Formula & Symmetry & System & experimental value & Method & Remark & Result \\
\hline
CaCo2SiGe & I4mm & - & - & r2SCAN & - & cell volume per atom 15.3 Å^3/atom \\
Rh2CuSn & I4/mmm & - & - & LDA & - & D(E) averaged from about 0.4 eV below to about 0.4 eV above EF 0.491 states/eV per atom \\
Sc4Sb3Se & Pm-3m & - & - & LDA & - & D(E) averaged from about 0.2 eV below to about 0.2 eV above EF 0.293 states/eV per atom; arithmetic mean of the Voigt and Reuss shear moduli 45.99 GPa; E_VRH 116.2 GPa; elastic tensor component C11 195.3 GPa; elastic tensor component C12 24.82 GPa; elastic tensor component C44 29.63 GPa \\
ScCu2Ga & P4/mmm & - & - & PET-OMAD-S (machine-learned potential) & - & arithmetic mean of the Voigt and Reuss shear moduli 25.71 GPa; E_VRH 70.76 GPa; elastic tensor component C11 107.5 GPa; elastic tensor component C12 81.56 GPa; elastic tensor component C13 89.53 GPa; elastic tensor component C33 133.9 GPa \\
VMn3Ga2C2 & P3m1 & - & - & LDA & doubtful: it includes the strain energy of another functional's geometry & formation enthalpy -0.21 eV atom⁻¹ \\
La3Bi2S & Immm & - & - & PET-OMAD-S (machine-learned potential) & - & cell volume per atom 31.8 Å^3/atom \\
AgTlGeF6 & P312 & - & - & SevenNet-0 (machine-learned potential) & without LO-TO splitting & highest Γ-point phonon frequency 535 1/cm \\
TiNi2 & Cmcm & +2% uniaxial deformation along [010] & - & WC & doubtful: the average over energy may be far from the value at the Fermi level itself, and can even change the other way & D(E) averaged from about 0.2 eV below to about 0.2 eV above EF 0.899 states/eV per atom \\
Ru3AlNi2 & P3m1 & - & - & PET-OMat-S (machine-learned potential) & - & bulk modulus B0 225 GPa \\
K2ScBO4 & I-4 & - & - & SevenNet-0 (machine-learned potential) & - & bulk modulus B0 71 GPa \\
pyrite-type MgO2 & - & -3% equibiaxial strain in (001) & - & r2SCAN+rVV10 & - & cell volume per atom 8.9 Å^3/atom \\
TaV2Pd9 & P-3m1 & - & - & AM05 & doubtful: it includes the strain energy of another functional's geometry & ΔH_mix relative to VPd3 (Pm-3m) and TaPd3 (Pm-3m) -49.86 meV atom⁻¹ \\
Pt2AgAu5 & I4/mmm & - & - & PET-OMAD-S (machine-learned potential) & - & cell volume per atom 16.3 Å^3/atom \\
ScZrW4 & F-43m & -2.25% equibiaxial strain in (111) & - & HSE06 & - & calculated Eg 0.00 eV \\
Cd3Zn3S2Se4 & P3m1 & +0.8% uniaxial deformation along [1-100] & - & HSE06 & - & cell length a 4.134 Å; unit cell dimension c 20.35 Å; ρ 5.066 g cm⁻³; ⟨dNN⟩ 2.482 Å; distance from cadmium to the closest atom in its first coordination shell 2.534 Å; maximum first-shell bond length around cadmium 2.657 Å \\
Mn3HgS3Te & Pmm2 & - & - & HLE17 & not the ground state & magnetic moment per atom 1.88 μ_B/atom \\
TiSnO4 & I-4m2 & - & - & LDA & - & calculated Eg 2.38 eV \\
NiPtCu8 & P4/m & - & - & HSE06 & - & formation enthalpy -0.04 eV atom⁻¹ \\
SnS2 & R-3m & +1.5% uniaxial deformation along [1-100] & unstrained SnS2 (P-3m1): band gap = 2.17 eV & HSE06+D3(BJ) & - & calculated Eg 2.03 eV \\
TaPt2Se4Te2 & C2/m & - & - & rVV10 & - & formation enthalpy -0.29 eV atom⁻¹ \\
AlSnGe2C3N & Pm & - & - & r2SCAN & - & ω_max(Γ) of the simulation cell 794.9 1/cm; ΔH_mix relative to AlSn3C3N (Pm) and AlGe3C3N (Pm) 53.26 meV atom⁻¹ \\
half-Heusler ZrNiGe & F-43m & -1.5% biaxial strain in the (001) plane & - & r2SCAN & without LO-TO splitting & highest Γ-point phonon frequency 259 1/cm \\
B4P2AsSb & P-4m2 & - & - & LDA & - & cell volume per atom 13.2 Å^3/atom \\
AlB2-type ScB2 & P6/mmm & - & - & PET-OMat-S (machine-learned potential) & without LO-TO splitting & highest Γ-point phonon frequency 764 1/cm \\